DFT results

Li<sub>2</sub>SiO<sub>3</sub> (Cmc2<sub>1</sub>), (110) facet, 9.3 Å film by r2SCAN => ionization potential 6.02 eV
Hf<sub>2</sub>TaSe<sub>4</sub>Te<sub>2</sub> (P3m1), P<sub>Te</sub> defect (next to 3 Hf), 1 in 8 by r2SCAN+D3(BJ) => density of states within about 0.4 eV of the Fermi level 0.309 states/eV per atom
MnFe4PtNi2 (Cm), (010) surface, 5.4 Å film by LDA => work function 4.12 eV
ScB<sub>4</sub> (P4/mbm) by HSE06 => calculated band gap 0.00 eV
MgCdS<sub>2</sub> (Cm), (010) facet, 8.1 Å film by HSE06 => mean distance to the nearest neighbour 2.420 Å, distance between the film's outermost nuclei 6.484 Å, shortest distance between two atoms 2.364 Å
HfTa<sub>4</sub>VC<sub>4</sub> (P2/m), N<sub>C</sub> defect (next to 2 Hf, 3 Ta and 1 V), 1 in 16 by SevenNet-0 (machine-learned potential) => substitution energy -1.14 eV
LaRh (P2<sub>1</sub>/m) by r2SCAN => calculated band gap 0.00 eV
WMo (P4/nmm), (100) facet, 11.1 Å film by r2SCAN+SOC => surface energy 3.29 J/m²
Sr4Zn3F14 (P-62m), S substituting for F (site 4 of 4), 1 in 28 by r2SCAN => net spin moment of the cell 1 μB, largest spin moment on one atom 0.592 μB
In<sub>8</sub>N<sub>7</sub>As (Pm), neutral Va<sub>In</sub> defect (site 8 of 8), 32-atom cell by HSE12s => density of states within about 0.4 eV of the Fermi level 0.085 states/eV per atom
LaPdHg (P31m) by HSEsol => density of states within about 0.4 eV of the Fermi level 0.557 states/eV per atom
CoPd3Ni3 (Imm2) by PBEsol => volume 12.4 Å³ per atom
CoNi<sub>8</sub> (I4/mmm), Cu<sub>Ni</sub> defect (next to 1 Co and 11 Ni), 1 in 24 by PBEsol => substitution energy 0.26 eV
Ta<sub>2</sub>Pt<sub>4</sub>Ni<sub>3</sub> (C2/m), (001) facet, 15.1 Å film by PBEsol => density of states within about 0.2 eV of the Fermi level 0.867 states/eV per atom
Mg<sub>2</sub>NiSi (P6<sub>3</sub>/mmc), (10-10) facet, 3.5 Å film by v2-sregTM => work function 2.80 eV
zinc-blende ZnS (F-43m), Re substituting for Zn, 25% Re by r2SCAN (remark: doubtful: the moment doesn't fit the electron count, so bands are partly filled on this k-mesh) => calculated gap between filled and empty levels 0.000 eV
Zr<sub>3</sub>Pd<sub>4</sub>Ge<sub>2</sub>Si<sub>2</sub> (C2/m), Ga<sub>Si</sub> defect, 1 in 6 by HSE06 => density of states within about 0.4 eV of the Fermi level 0.272 states/eV per atom
TaRuAu (I4mm) by HSEsol => calculated smallest direct gap 0.770 eV
ErTiSi (P4/nmm) by PBEsol => volume 19.9 Å³ per atom
Pd<sub>8</sub>Au<sub>2</sub>Te (C2/m), (110) facet, 3.9 Å film by r2SCAN+SOC (remark: doubtful: it includes the strain energy of another functional's geometry) => surface energy 1.51 J/m²
FePt<sub>3</sub>Ni<sub>3</sub> (R3m), (11-20) facet, 5.3 Å film by r2SCAN => surface energy 2.13 J/m²
cubic TiAl<sub>3</sub>, Na<sub>Ti</sub> defect, 1 in 8 by sX-LDA => density of states within about 0.4 eV of the Fermi level 0.358 states/eV per atom
Cu<sub>3</sub>InO<sub>6</sub> (C2/m), Ni<sub>Cu</sub> defect (4-fold site), 1 in 9 by BLYP (remark: doubtful: the run may have ended in a false, metastable or unconverged electronic or spin state) => net spin moment of the cell 0.033 μB, largest spin moment on one atom 0.024 μB
HgO (P3221), Co substituting for Hg, 16.7% Co by r2SCAN => net spin moment of the cell 3 μB, largest spin moment on one atom 2.550 μB
CoNi2CuAl4 (P4mm), neutral Ni vacancy (site 1 of 2), 32-atom cell, from the pure elements by PBEsol => formation energy 1.26 eV
Co4InO8 (F-43m) by HSE12 => net magnetic moment 0.08 μB per atom
Ni<sub>2</sub>InTe (Pbcm), neutral Va<sub>Te</sub> defect, 32-atom cell by HSE06 => density of states within about 0.4 eV of the Fermi level 0.410 states/eV per atom
Mn2Ga5 (P4/mbm), (100) surface, 8.7 Å film by r2SCAN => mean distance to the nearest neighbour 2.582 Å, distance between the film's outermost nuclei 8.220 Å, shortest distance between two atoms 2.499 Å
Au<sub>5</sub>Sn<sub>4</sub> (I4/m), (110) facet, 14.4 Å film by PBEsol => work function 4.38 eV
Au<sub>3</sub>In<sub>3</sub>Sn<sub>2</sub>, slab cut parallel to the (110) plane, about 10 Å thick ({110} on the underlying tetragonal axes), with Sb for the outermost In by PBEsol => density of states within about 0.2 eV of the Fermi level 0.394 states/eV per atom
La<sub>4</sub>N<sub>2</sub>SSe<sub>2</sub> (C2/m) by HSE06 => calculated band gap 1.65 eV
ZrTi<sub>6</sub>Ge<sub>4</sub> (R-3m) by r2SCAN => density of states within about 0.4 eV of the Fermi level 0.902 states/eV per atom